First-principles data

* CuAl2O4 (I41/amd, No. 141): r2SCAN+U electrons per atom (filled shells, Cu 3d) 9.1, band centre from the valence band top (filled shells, Cu 3d) -3.40 eV, electrons per atom (filled shells, Al 3p) 0.7, band centre from the valence band top (filled shells, Al 3p) -4.13 eV, electrons per atom (filled shells, O 2p) 5.2, band centre from the valence band top (filled shells, O 2p) -3.17 eV
* CeRuSn (C2/m): DFT (r2SCAN) resistivity times mean free path along worst axis 65.6 ×10⁻¹⁶ Ω m²
* ScMo2O6 (P21): r2SCAN+U mean Bader basin volume (Sc) 8.4 Å³, mean Bader basin volume (Mo) 10.1 Å³, mean Bader basin volume (O) 12.7 Å³
* Sc3MnNi8 (R3m, No. 160): DFT (r2SCAN) states at the Fermi level 0.61 per eV per atom
* Cs3Ac(AsO4)2 (P-3m1, No. 164): DFT (r2SCAN) computed least direct gap 4.62 eV, computed band gap with spin-orbit coupling 4.57 eV
* Mn3Fe (P4/mmm, No. 123): DFT (r2SCAN) site moments (Fe) 3.03 μB
* AlSnO(BO3) (Pnma, No. 62): DFT (r2SCAN) electron mass (along b) 1.0 m_e, electron mass (along c) 1.8 m_e, electron mass (along a) 2.7 m_e
* AgSn2SbSe4 (P2/m, No. 10): r2SCAN+rVV10 (remark: metallic, and in good metals electrons carry most of the heat) bulk over shear modulus 2.62, longitudinal sound speed 3.79 km/s, transverse sound speed 1.91 km/s, mean sound speed 2.14 km/s, Debye temperature 218 K, minimum lattice thermal conductivity 0.50 W/(m K)
* Na4EuGe2Te6 (C2, No. 5): r2SCAN+rVV10 electrons per atom (filled shells, Te 5s) 1.7, band centre from the valence band top (filled shells, Te 5s) -11.40 eV, electrons per atom (filled shells, Te 5p) 4.7, band centre from the valence band top (filled shells, Te 5p) -2.74 eV
* InAsSe3 (Cmc21): r2SCAN+rVV10 (remark: elastically unstable) elastic constant (C11) 107 GPa, elastic constant (C12) 18.8 GPa, elastic constant (C13) 37.0 GPa, elastic constant (C22) 40.2 GPa, elastic constant (C23) 10.5 GPa, elastic constant (C33) 91.3 GPa
* CaRuAsF (P4/nmm, No. 129): DFT (r2SCAN) shear modulus 45.5 GPa, Young's modulus 117 GPa, Poisson ratio 0.28, density 5.88 g/cm³, hydrostatic bulk modulus 86.4 GPa, universal anisotropy index 0.58
* Au8Zn (I4/mmm, No. 139): DFT (r2SCAN) colour CIELAB (L*) 88, colour CIELAB (a*) 5, colour CIELAB (b*) 31, colour CIELAB (C*) 31
* LaNbN2 (Pnma, No. 62): DFT (r2SCAN) colour CIELAB (L*) 70, colour CIELAB (a*) -6, colour CIELAB (b*) 12, colour CIELAB (C*) 13
* Hf5Mn4Co (P4/mmm): DFT (r2SCAN) states at the Fermi level per eV per atom of its element (Hf 5d) 0.55, states at the Fermi level per eV per atom of its element (Mn 3d) 0.90, states at the Fermi level per eV per atom of its element (Co 3d) 0.21
* Ba2Hf7O16 (R-3): DFT (r2SCAN) gap slope with pressure 13.0 meV/GPa, computed gap slope with log volume -2.55 eV, computed least direct gap slope with log volume -1.98 eV, hydrostatic bulk modulus 197 GPa
* Cd5O4(OH)2 (P-3m1): r2SCAN+rVV10 electron mass (in the ab plane) 0.18 m_e, electron mass (along c) 0.36 m_e